Simulation summary

r2SCAN run on wurtzite-kesterite Cu2ZnGeS4 finished: magnetic moment = 0.0 μB per atom
r2SCAN run on tetragonal TaGa(110) surface in P4/mmm, tetragonal finished: surface energy = 1.8 J/m²
HISS run on MgZn4Se5 in P3m1 finished: calculated band gap by HISS = 2.94 eV, calculated excess of the least direct gap over the band gap by HISS = 0.00 eV
r²SCAN+rVV10 run on MgAl2O4 spinel in Fd-3m finished: density = 3.59 g/cm³, energy above competing phases = -33 meV/atom, cohesive energy = 6.26 eV/atom; vs experiment: density 3.6 g/cm³ (spinel, 298 K), cohesive energy 6.101 eV per atom
HSE06 run on tetragonal Ba3Ta2O8 in I41/a, tetragonal finished: formation energy = -3.0 eV per atom
the study of a defect in HSE06 (in r²SCAN's lattice) run on tetragonal ordered In0.5Al0.5P in P-4m2, tetragonal, Ni_Al finished: defect's acceptor level by HSE06, above the valence-band top = 0.38 eV, defect's deepest level by HSE06, from the nearer band edge = 0.39 eV
an optimally tuned hybrid (PBE-based) run on monoclinic Li2ZrO3 in C2/c finished: tuned share of exact exchange at short range = 27.0 %, spread of the Wannier function that it's tuned on = 1.05 Å²
r2SCAN run on orthorhombic TiPtSi in Pnma, orthorhombic, B_i finished: binding energy of one added B atom = -1.41 eV, volume that one added B atom takes up = 7.0 Å³, change of the cell's net moment with one B atom added = 0.00 μB